According to DFT-LDA, LaGa2Si2 [No. 164] (remark: doubtful: it includes the strain energy of another functional's geometry) has an E_form of -0.4 eV per atom.
According to HSE, Al2SeSTe [No. 9] has an E_form of -0.9 eV per atom.
At the HSE level, Mg3CdB8 [No. 191] (remark: doubtful: it includes the strain energy of another functional's geometry) shows an E_form of 0.0 eV per atom.
According to r2SCAN+rVV10, Ba2IrO4 [No. 139] (remark: doubtful: it includes the strain energy of another functional's geometry) has an E_form of -2.2 eV per atom.
At the GGA-PBEsol level, Ti3Te2Se2 [Pm] shows an E_form of -1.0 eV per atom.
According to HSE, Ti6RhCu [I4/mmm] (remark: doubtful: it includes the strain energy of another functional's geometry) has an E_form of -0.3 eV per atom.
According to GGA-PBEsol, In3GaBP2As3 [No. 5] (remark: doubtful: it relaxed to a cell whose proportions differ from the given one's by over 8%) has an E_form of -0.1 eV per atom.
According to WC, L12 Ni3Ge (remark: doubtful: it includes the strain energy of another functional's geometry) has an E_form of -0.3 eV per atom. In the lab, Ni3Ge (Pm-3m) shows a formation enthalpy of -117 kJ/mol.
At the GGA-PBEsol level, Ni2HfSi [No. 51] shows an E_form of -0.6 eV per atom.
At the GGA-PBEsol level, Zr3Pd4Sb2As2 [No. 121] shows an E_form of -0.7 eV per atom.
At the PET-OMAD-S (machine-learned potential) level, Sr2Hg4In2BiSb [No. 8] shows an E_form of -0.4 eV per atom.
According to optB88-vdW, AgAu3Hg2O8 [No. 2] (remark: doubtful: it includes the strain energy of another functional's geometry) has an E_form of -0.4 eV per atom.